At the r²SCAN molecular dynamics level, the recoil ejection of H from the surface of bare p(2×2) buckled-dimer (100) surface of silicon modified by adding 0.8 HF per square nanometer (outward normal impulse on the hydrogen atom, bound to 1 surface silicon atom and recessed 0.07 Å from the highest atom, recoil energy 3.666 eV, one trajectory in a 1.18 nm² cell at 0 K) shows a pull-back force on H at 2.15 fs of 2.91 eV/Å, a pull-back force on H at 4.98 fs of 2.37 eV/Å, a pull-back force on H at 9.26 fs of 0.78 eV/Å and a pull-back force on H at 15.41 fs of 0.32 eV/Å.